DFT results

Σ41 (443)[1-10] symmetric tilt grain boundary in fcc Cu
functional: r2SCAN
remark: a lower structure may exist; may depend on the cell's size
shortest Cu-Cu distance: 2.36 Å